Computed values

[r2SCAN+rVV10] AsSe2 (space group C2/m, monoclinic), (0 0 1) face, Se termination above AsSe, from the bulk band edges: conduction band minimum below the vacuum level = 4.19 eV
[r2SCAN+rVV10] BiS2 (space group C2/m), (311) surface, ending in S over S and Bi: outward relaxation of surface S atoms relative to the slab center = 0.02 Å
[r2SCAN+rVV10] KTlCdTe2 (space group C2/m, monoclinic): formation energy relative to the convex hull = 34 meV/atom, E_coh = 2.61 eV atom⁻¹, ρ = 5.59 g/cm³, spin-orbit-corrected formation energy per atom = -0.663 eV atom⁻¹
[r2SCAN+rVV10] Bi2Te3-type In2Te3, (10-14) face, Te termination above In, Te, Te and In: surface formation energy = 0.54 J m⁻²
[HSE06 hybrid DFT] xenotime-type HoAsO4, V_As center (remark: 4f levels left out): (2+/+) thermodynamic transition level above the valence band edge = 1.36 eV, (2+/+) thermodynamic transition level below the conduction band edge = 4.71 eV, (+/-) thermodynamic transition level above the valence band edge = 3.34 eV, (+/-) thermodynamic transition level below the conduction band edge = 2.73 eV, (-/2-) thermodynamic transition level above the valence band edge = 4.09 eV, (-/2-) thermodynamic transition level below the conduction band edge = 1.98 eV
[HSE06 hybrid DFT] KNaNdTaO5 (space group P4/nmm), W on Ta's site (remark: 4f levels left out): (+/0) thermodynamic transition level above the valence band edge = 3.75 eV, donor ionization energy (+/0) = 1.22 eV
[r2SCAN+rVV10 with HSE06 band edges] α-SnS, In_Sn center: 300 K emission peak width (FWHM) for capture of a CBM electron by the 0 charge state = 0.33 eV
[r2SCAN+rVV10] PuTe3 (space group Cmcm, orthorhombic), (0 1 0) face, 2 Te termination above Pu: surface formation energy = 0.18 J m⁻²
[r2SCAN+U] LiCaUF8 (space group I-4, tetragonal), (1 1 0) face, F termination above Ca, from the bulk band edges: valence band maximum below the vacuum level = 7.83 eV
[r2SCAN with HSE06 band edges] Cu2ZnSnSe4 (space group I-42m, tetragonal), Sn_Zn center (remark: further charges may be stable): number of unpaired electrons (q = +2) = 0.00, number of unpaired electrons (q = +1) = 1
[r2SCAN meta-GGA] GeV2O6 (space group P-1): V–O nearest-neighbor distance = 1.83 Å, Ge–O nearest-neighbor distance = 1.88 Å
[HSE06 hybrid DFT] VO(S2O7)(SO4) (space group P-1, triclinic), (0 0 1) face, O termination above 2 O, from the bulk band edges (remark: The electron affinity lies outside the usual range, so it may be wrong): valence band maximum below the vacuum level = 9.95 eV
[HSE06 hybrid DFT] Cu2AlBS4 (space group I-4, tetragonal), (1 0 1) face, S termination above B, S and Al, from the bulk band edges: valence band maximum below the vacuum level = 6.37 eV
[r2SCAN with HSE06 band edges] Be2Ge2As3P (space group C2, monoclinic), Sb_Ge center: photoluminescence linewidth at 300 K for recombination of a valence-band hole with the defect in charge state 0 = 0.23 eV
[r2SCAN meta-GGA] Ba3CuRu2O9 (space group P2_1/m, monoclinic): formation energy relative to the convex hull = 0.0 meV/atom, E_coh = 5.21 eV atom⁻¹, ρ = 6.64 g/cm³
[r2SCAN meta-GGA] ZnAl2O4 spinel, neutral V_O center, O-rich conditions: E_f = 6.29 eV
[r2SCAN+rVV10 with HSE06 band edges] Ba2HfSe2S2 (space group I4/mmm, tetragonal), K_Ba center (remark: further charges may be stable): acceptor ionization energy (0/-) = 0.19 eV, (0/-) thermodynamic transition level below the conduction band edge = 1.21 eV
[r2SCAN with HSE06 band edges] GaAl4P5 (space group Imm2, orthorhombic), V_P center, 2b (0, 0.5, 0.75) (remark: further charges may be stable): (3+/+) thermodynamic transition level above the valence band edge = 0.37 eV, (3+/+) thermodynamic transition level below the conduction band edge = 1.90 eV, (+/-) thermodynamic transition level above the valence band edge = 1.63 eV, (+/-) thermodynamic transition level below the conduction band edge = 0.65 eV
[r2SCAN+rVV10 with HSE06 band edges] silver niobium sulfide Ag₃NbS₄ (space group P-43m), Ho on the Ag site, growth conditions giving the lowest defect formation energy: energy of defect formation with the Fermi level at the gap centre = 3.49 eV
[r2SCAN meta-GGA] NbNiP (space group Pnma, orthorhombic), dilute Si solute (remark: it replaces P): solution energy at the solubility limit = -0.15 eV, ΔV = 1.5 Å³ per solute atom
[r2SCAN with HSE06 band edges] Tb3WO6(BO3) (space group P6_3, hexagonal), Nb_W center (remark: further charges may be stable): 300 K emission peak width (FWHM) for capture of a CBM electron by the 0 charge state = 0.69 eV
[r2SCAN meta-GGA] LaCuHf2N4 (space group Cmcm), self-trapped hole (remark: no self-trapped carrier was found): stabilisation energy of the self-trapped state = 0.00 eV
[r2SCAN meta-GGA] MgMn3Ru3As4 (space group P-6m2), (10-11) surface, ending in Mn over As: workfunction = 4.12 eV
[r2SCAN+rVV10] Zn2Sn2As3P (space group C2, monoclinic), (1 0 0) face, a half layer of As termination above ZnSn, from the bulk band edges: conduction band minimum below the vacuum level = 4.52 eV
[r2SCAN with HSE06 band edges] Zn3BeSe4 (space group P-43m, cubic), Se_i center, at the defect's most favorable μ limit: energy of defect formation with the Fermi level at the gap centre = 2.47 eV
[r2SCAN meta-GGA] Ni3Cu (space group R-3m, rhombohedral), (10-11) face, a half layer of Cu termination above Ni: directionally averaged tensile surface stress = 1.6 N/m
[r2SCAN meta-GGA] SrIrO4 (space group C2/c, monoclinic), (0 1 0) face, SrO2 termination above Ir: μ_loc (topmost O atoms) = 0.42 Bohr magnetons, μ_loc (topmost Ir atoms) = 0.91 Bohr magnetons
[HSE06 hybrid DFT] 2H-WS2 (space group P63/mmc), O on S's site next to Ta on W's site (remark: shallow levels aren't counted): charge state stable across the entire band gap = -1 e
[r2SCAN+rVV10] BaPtSb (space group P-6m2, hexagonal), neutral V_Sb center, Sb-rich conditions (remark: ends as Pt on Sb's site beside a vacancy of Pt): formation energy before relaxation = 3.33 eV, change in total magnetization = 0.0 Bohr magnetons
[r2SCAN meta-GGA] CaPd3O4 (space group Pm-3n), (111) surface, ending in Pd3O4 over Ca: workfunction = 5.09 eV
[HSE06 hybrid DFT] alpha-quartz SiO2 (space group P3221), B on Si's site next to P on Si's site: net spin moment at charge +1 = 1 Bohr magnetons, net spin moment at charge 0 = 0 Bohr magnetons
[r2SCAN with HSE06 band edges] ZnRhF5 (space group C2/c, monoclinic), Al_Zn center, at the defect's most favorable μ limit (remark: further charges may be stable): defect formation energy of the +1 charge state for EF at the valence band edge = -0.71 eV, defect formation energy of the 0 charge state for EF at the valence band edge = 1.27 eV